Simulation summary

- MnCo<sub>2</sub>Fe<sub>8</sub> (space group No. 12): MEAM (force field) volume 11.7 Å³/atom
- Nb<sub>3</sub>Al<sub>2</sub> (space group No. 127), at 10 GPa: r2SCAN lattice constant a 6.876 Å, lattice constant c 3.422 Å, density 6.830 g/cm³, mean distance to the nearest neighbour 2.555 Å
- InGaSSe (space group No. 186): BEEF-vdW electron effective mass 0.18 m_e
- mu-Nb<sub>6</sub>Co<sub>7</sub>, +2% uniaxial strain along [0001]: vdW-DF2 magnetic moment 0.00 μB/atom
- LuAlH<sub>6</sub> (space group No. 166): LDA calculated smallest direct gap 2.521 eV
- HfSi3O8 (space group C2/m): PBEsol hole mass (harmonic mean over directions) 1.512 m_e
- Ca<sub>4</sub>Nb<sub>2</sub>O<sub>9</sub> (space group No. 176): r2SCAN hole mass (harmonic mean over directions) 2.465 m_e
- Pt<sub>2</sub>NiSn (space group No. 123): r2SCAN bulk modulus 211 GPa
- In4Al3P4As3 (space group R3m), at 1.5 GPa: HSE06 calculated smallest direct gap 1.687 eV
- Mg4ZnS5 (space group R3m), +1.5% uniaxial strain along [11-20]: PBEsol hole mass (harmonic mean over directions) 0.646 m_e, energy relative to the unstrained cell 0.840 meV/atom, uniaxial stress, positive in tension 0.834 GPa
- NiAgPt<sub>5</sub> (space group No. 160): PET-OMat-S (machine-learned potential) lowest optical phonon at the zone centre (negative if imaginary) 26.20 cm⁻¹
- Lu2OS2 (space group P21/c), at 2.5 GPa: PBEsol hole mass (harmonic mean over directions) 0.657 m_e
- TaRh<sub>2</sub>B<sub>4</sub> (space group No. 71): r2SCAN density of states within about 0.2 eV of the Fermi level 0.204 states/eV per atom, shear modulus (Hill average) 169.9 GPa, Young's modulus (Hill average) 432.2 GPa, Poisson's ratio (Hill average) 0.272, longitudinal speed of sound in a polycrystal 7.089 km/s, transverse speed of sound in a polycrystal 3.970 km/s
- KAgC2 (space group P42/mmc): PET-OMAD-S (machine-learned potential) formation energy 0.48 eV/atom
- scheelite ZrGeO<sub>4</sub>: r2SCAN (remark: doubtful) hole mass (harmonic mean over directions) 1.512 m_e
- As<sub>5</sub>P<sub>3</sub> (space group No. 1), P1 order with 58% unlike pairs: MS2 (remark: doubtful: it includes the strain energy of another functional's geometry) energy relative to the P1 order with 75% unlike pairs -10.53 meV/atom
- ordered Sn<sub>0.25</sub>Ge<sub>0.125</sub>Si<sub>0.625</sub> (space group No. 44): MS1 (remark: doubtful: it includes the strain energy of another functional's geometry) formation energy 0.18 eV/atom
- La4RhAg3 (space group Pmm2), -1.5% biaxial strain in the (100) plane: r2SCAN calculated band gap 0.00 eV
- WTi (space group Cmm2): r2SCAN density of states within about 0.2 eV of the Fermi level 1.270 states/eV per atom
- C<sub>18</sub>H<sub>8</sub>B<sub>2</sub>N<sub>4</sub>O<sub>4</sub> (space group No. 2), at 1 GPa: r2SCAN+rVV10 calculated band gap 0.46 eV
- YZr<sub>2</sub>Ge<sub>4</sub> (space group No. 71): HSE06 volume 20.1 Å³/atom
- wolframite-type MgWO<sub>4</sub> (space group No. 13), -0.5% biaxial strain in the (001) plane: BLYP (remark: doubtful) hole mass (harmonic mean over directions) 3.917 m_e
- WAlS<sub>4</sub> (space group No. 47): r2SCAN density 5.005 g/cm³, mean distance to the nearest neighbour 2.367 Å, lattice constant a 3.433 Å, lattice constant b 8.070 Å, lattice constant c 8.122 Å, mean distance from the S site to its 3 nearest neighbours 2.384 Å
- Cu<sub>2</sub>Ge<sub>2</sub>SSe<sub>3</sub> (space group No. 65): PBEsol density of states within about 0.2 eV of the Fermi level 0.491 states/eV per atom
- Hf5ZrSe8 (space group P1), -1% uniaxial strain along [001]: MVS density of states within about 0.4 eV of the Fermi level 0.427 states/eV per atom
- MgHg<sub>4</sub>SeTe<sub>4</sub> (space group No. 44): r2SCAN+rVV10 (remark: doubtful: the gap is so narrow that the bands may be crossed or inverted) calculated smallest direct gap 0.035 eV
- L10 CoPt (space group No. 123), -1.5% biaxial strain in the (001) plane: MEAM (force field) energy relative to the unstrained cell 6.202 meV/atom, mean in-plane stress, positive in tension -5.020 GPa
- CoNiAl<sub>2</sub> (space group No. 123): HSE06 (remark: doubtful: the reference from which the result counts may be unsound) formation energy -0.57 eV/atom
- La<sub>6</sub>Bi<sub>3</sub>PS<sub>2</sub> (space group No. 12): PBEsol density of states within about 0.4 eV of the Fermi level 0.414 states/eV per atom
- Ti<sub>3</sub>IrN (space group No. 221): PBEsol+DMFT largest lasting moment of a d shell in the paramagnet 0.118 μB, largest instantaneous moment of a d shell 1.541 μB, mass enhancement of the quasiparticles 1.140
- Mn<sub>2</sub>Fe<sub>3</sub>Pt<sub>2</sub>Ni<sub>3</sub> (space group No. 123): HISS (remark: not the ground state) density of states within about 0.2 eV of the Fermi level 0.276 states/eV per atom, spin polarisation near the Fermi level -20.69 %, largest spin moment on one atom 4.141 μB
- Zr<sub>2</sub>PtS<sub>6</sub> (space group No. 164): r2SCAN+rVV10 (remark: doubtful: it includes the strain energy of another functional's geometry) formation energy -1.41 eV/atom